Simulation summary

| formula | symmetry | theory | volume [Å3/atom] |
|---|---|---|---|
| tetragonal NdZn<sub>3</sub>Sn | I4mm, no. 107 | r2SCAN | 20.5 |